DFT results

HSE06 hybrid DFT predicts that AlTaN2 (P63/mmc, hexagonal) has a formation energy per atom of -1.31 eV atom⁻¹.

r2SCAN meta-GGA predicts that Ru2O5 (P42/mnm, tetragonal) has a formation energy per atom of -0.93 eV atom⁻¹.

r2SCAN meta-GGA gives Sc8InSeS11 (P-3m1, trigonal) a formation energy per atom of -1.99 eV atom⁻¹.

r2SCAN meta-GGA gives Nb4O5 (Cmmm) a formation energy per atom of -2.39 eV atom⁻¹.

r2SCAN meta-GGA gives Y2Tc3Ga (P63/mmc, hexagonal) a formation energy per atom of -0.35 eV atom⁻¹.

r2SCAN0 predicts that CsAg7Bi8F32 (P4/mmm, tetragonal) has a formation energy per atom of -2.21 eV atom⁻¹.

r2SCAN meta-GGA predicts that V2W4O17 (C2/m, monoclinic) has a formation energy per atom of -2.34 eV atom⁻¹.

r2SCAN meta-GGA gives Ag3Po2 (P-421m, tetragonal) a formation energy per atom of 0.03 eV atom⁻¹.